Computed values

We ran r2SCAN meta-GGA on NaLiS2O7 [P1] and found that its calculated smallest direct gap is 6.32 eV. We ran evGW0 on K3P [P6_3/mmc] and found that its calculated E_gap is 1.25 eV.